Simulation summary

We ran r2SCAN meta-GGA on magnesium indium sulfide (Mg2In2S5) (P-3m1) and found that its formation energy is -1.16 eV/atom. We ran r2SCAN meta-GGA on copper antimonide (CuSb) (P6_3/mmc) and found that its formation energy is 0.04 eV/atom.